At the r2SCAN level, H_i in low-density a-InGaZnO4 (ρ = 4.75 g/cm³) (charge +1, as a hydroxyl whose O is bonded to Ga at 1.97 Å, In at 2.24 Å, Zn at 2.31 Å, with the next O 2.61 Å from H) (remark: a learned potential made the glass; this method's wavenumbers just missed their lab check) shows a harmonic O-H stretch wavenumber of 3751 cm-1, a O-H bond length of 0.966 Å and a Bader charge of H of 0.57 e.